First-principles data

compound  space group  case  measured  theory  remark  electron-phonon resistivity at 300 K [uOhm cm]
intermetallic Hf2Ag  I4/mmm  at the lattice parameters of Ti2Ag  -  DFT (r2SCAN)  -  17.1
iridium oxide (IrO2)  P4_2/mnm  uniaxial ε_[001] = +3%, ε_⊥ = 0  unstrained IrO2 (P42/mnm): resistivity = 50 μΩ cm (300 K)  DFT (r2SCAN)  -  9.4
intermetallic TaNbSn  I4mm  -  -  DFT-PBEsol  -  21.9
intermetallic Au7Zn  Fm-3m  -  -  DFT (r2SCAN)  -  13.0
Al  Fm-3m  -  resistivity = 2.7 μΩ cm  DFT (r2SCAN)  -  2.2
V6C3N  R3  -  -  DFT (r2SCAN)  -  76.0
titanium hafnium carbide (TiHfC2)  R-3m  -  -  DFT (r2SCAN)  -  13.9
BaMgIn3  I-4m2  -  -  DFT-PBEsol  -  31.5
intermetallic Mg2AuCu  Fm-3m  -  -  DFT (r2SCAN)  doubtful: two programs disagree under PBEsol  5.4
intermetallic HfAg  Pmma  -  -  DFT-PBEsol  -  28.5
Ti3MoCN  Imm2  -  -  DFT (r2SCAN)  -  41.1
intermetallic Li6InSn  P-6m2  at the lattice parameters of Mg6InSn  -  DFT-PBEsol  -  56.4
intermetallic Ti6PdCd  Pm-3  -  -  DFT (r2SCAN)  -  67.5
intermetallic TiRuAuPt  Pmmm  -  -  DFT-PBEsol  -  23.1
Ag2Cu5Al  I4/mmm  -  -  DFT (r2SCAN)  -  4.6
intermetallic Sc3TiZn4  P4/mmm  -  -  DFT (r2SCAN)  -  43.6